As3 Ge1 La2 Pd4 (P-4m2, tetragonal); r2SCAN; absorption cross section per particle volume (C_abs/V) for a small sphere immersed in water, 400 to 700 nm: 18 μm²/μm³; absorption cross section per particle volume (C_abs/V) for a small sphere immersed in water, 700 to 1350 nm: 8.1 μm²/μm³
Se5 Sn6 Te1 (C2/m, monoclinic); r2SCAN+rVV10; absorption cross section per particle volume (C_abs/V) for a small sphere immersed in water, 400 to 700 nm: 8.5 μm²/μm³; absorption cross section per particle volume (C_abs/V) for a small sphere immersed in water, 700 to 1350 nm: 2.0 μm²/μm³
Ba2Au3In4Bi (P-4m2); r2SCAN; absorption cross section per particle volume (C_abs/V) for a small sphere immersed in water, 400 to 700 nm: 18 μm²/μm³; absorption cross section per particle volume (C_abs/V) for a small sphere immersed in water, 700 to 1350 nm: 5.3 μm²/μm³
Ge2 Pt1 Sc2 (P4/mbm, tetragonal); r2SCAN; absorption cross section per particle volume (C_abs/V) for a small sphere immersed in water, 400 to 700 nm: 12 μm²/μm³; absorption cross section per particle volume (C_abs/V) for a small sphere immersed in water, 700 to 1350 nm: 5.1 μm²/μm³
Al5 Hf1 Ir6 (Immm, orthorhombic); r2SCAN; absorption cross section per particle volume (C_abs/V) for a small sphere immersed in water, 400 to 700 nm: 15 μm²/μm³; absorption cross section per particle volume (C_abs/V) for a small sphere immersed in water, 700 to 1350 nm: 4.6 μm²/μm³
Zr3Ti13 (Amm2); r2SCAN; absorption cross section per particle volume (C_abs/V) for a small sphere immersed in water, 400 to 700 nm: 12 μm²/μm³; absorption cross section per particle volume (C_abs/V) for a small sphere immersed in water, 700 to 1350 nm: 3.8 μm²/μm³
Bi1 P1 Te2 Y4 (P2/m, monoclinic); r2SCAN+rVV10; absorption cross section per particle volume (C_abs/V) for a small sphere immersed in water, 400 to 700 nm: 12 μm²/μm³; absorption cross section per particle volume (C_abs/V) for a small sphere immersed in water, 700 to 1350 nm: 12 μm²/μm³
As1 C2 Ga1 V4 (P-6m2, hexagonal); r2SCAN; absorption cross section per particle volume (C_abs/V) for a small sphere immersed in water, 400 to 700 nm: 13 μm²/μm³; absorption cross section per particle volume (C_abs/V) for a small sphere immersed in water, 700 to 1350 nm: 4.8 μm²/μm³
Al2 Au4 Cu1 La1 (R-3m, rhombohedral); r2SCAN; absorption cross section per particle volume (C_abs/V) for a small sphere immersed in water, 400 to 700 nm: 23 μm²/μm³; absorption cross section per particle volume (C_abs/V) for a small sphere immersed in water, 700 to 1350 nm: 3.5 μm²/μm³
Cu1 Pd2 Zr3 (P4/mmm, tetragonal); r2SCAN; absorption cross section per particle volume (C_abs/V) for a small sphere immersed in water, 400 to 700 nm: 28 μm²/μm³; absorption cross section per particle volume (C_abs/V) for a small sphere immersed in water, 700 to 1350 nm: 4.2 μm²/μm³
La8As3PS4 (R-3m); r2SCAN+rVV10; absorption cross section per particle volume (C_abs/V) for a small sphere immersed in water, 400 to 700 nm: 9.4 μm²/μm³; absorption cross section per particle volume (C_abs/V) for a small sphere immersed in water, 700 to 1350 nm: 24 μm²/μm³
Al1 Au4 Ca1 Zn2 (R-3m, rhombohedral); r2SCAN; absorption cross section per particle volume (C_abs/V) for a small sphere immersed in water, 400 to 700 nm: 14 μm²/μm³; absorption cross section per particle volume (C_abs/V) for a small sphere immersed in water, 700 to 1350 nm: 2.8 μm²/μm³